Computed values

r2SCAN ΔSCF on r2SCAN+rVV10 geometries run on adsorbate-free (111) surface of CoSi2 with Si/Co/Si as its top three atomic layers, surface Co atom (bonded to 7 Si, and to Si of the adsorbate; 0.4 Å below the adsorbate-free surface's top heavy atom) beside reacted SiH(NMe2)3 (split into C6H18N3Si (on Co and Si) and H (on Co)), at a coverage of 0.91/nm² (remark: its lab check passed, but had no case like this; its calibration, in a metal, may not carry over; other products may be lower) finished: core-level Co 2p3/2 binding energy (from the Fermi level, calibrated to one measured line) = 778.88 eV
PBEsol ΔSCF on r2SCAN+rVV10 geometries run on bare Co(0001) slab, surface Co atom (bonded to 9 Co, and to C of the adsorbate; 0.1 Å above the adsorbate-free surface's top heavy atom; one of 3 alike) beside intact adsorbed benzene, at a coverage of 1.19/nm² (remark: its lab check passed, but had no case like this; its calibration, in a metal, may not carry over; about the mean of a spin-split line) finished: core-level Co 2p3/2 binding energy (from the Fermi level, calibrated to one measured line) = 778.23 eV